Q: What does r²SCAN ΔSCF on r²SCAN+rVV10 geometries give for an In atom (in C2H6InO; bonded to O and C, and to 2 O of the surface) of the adsorbed product of the step O-InMe2* + H2O2 → O-InMe(OMe)* + H2O (earlier: InMe3 binds at O-H and loses Me as CH4) on hydroxyl-terminated bixbyite In2O3(111) with 3.4 bridging OH groups per square nanometer (adsorbed at an areal density of 0.56/nm²) (remark: its lab check passed, but had no case like this; its calibration, in a metal, may not carry over; the product may have lower forms)?
A: The core-level In 3d5/2 binding energy (from the vacuum level of the adsorbate-free surface, calibrated to one measured line) is 449.22 eV.